HSE06 run on Ag3Br2F (Cmc2_1) finished: calculated smallest direct gap = 2.03 eV, bandgap calculated with spin–orbit coupling (SOC) = 1.61 eV
HSE06 run on Ba2MgAl2As4 (C2/m) finished: calculated smallest direct gap = 1.15 eV, bandgap calculated with spin–orbit coupling (SOC) = 0.84 eV
HSE06 run on Sr2RuH6 (Fm-3m) finished: calculated smallest direct gap = 3.69 eV, bandgap calculated with spin–orbit coupling (SOC) = 3.56 eV
HSE06 run on RbNpBr6 (C2/m) finished: calculated smallest direct gap = 1.58 eV